[RPBE on r²SCAN geometries] Cu_Ni in a-Ni₆₀Nb₄₀, averaged over sites (remark: not checked against measurements; a learned potential made the glass; only 2 sites gave a value; sites were chosen for an easy hop of the host's atom): binding energy to a neighbouring Ni vacancy (positive if they attract) = 0.05 eV, barrier to hop into a neighbouring Ni vacancy = 0.14 eV
[PBEsol on r²SCAN geometries] Rh on Ni's site in amorphous Ni50Zr50, mean over sites (remark: not checked against measurements; a learned potential made the glass; only 1 site gave a value; sites were chosen for an easy hop of the host's atom): binding energy to a neighbouring Ni vacancy (positive if they attract) = -0.10 eV, barrier to hop into a neighbouring Ni vacancy = 0.48 eV
[PBEsol on r²SCAN geometries] Al_Ni in a-Ni₆₀Nb₄₀, averaged over sites (remark: not checked against measurements; a learned potential made the glass; only 1 site gave a value; sites were chosen for an easy hop of the host's atom): binding energy to a neighbouring Ni vacancy (positive if they attract) = 0.05 eV, barrier to hop into a neighbouring Ni vacancy = 0.04 eV
[PBEsol on r²SCAN geometries] Mo on Ni's site in amorphous Ni60Nb40, mean over sites (remark: not checked against measurements; a learned potential made the glass; only 1 site gave a value; sites were chosen for an easy hop of the host's atom): binding energy to a neighbouring Ni vacancy (positive if they attract) = -0.10 eV, barrier to hop into a neighbouring Ni vacancy = 0.04 eV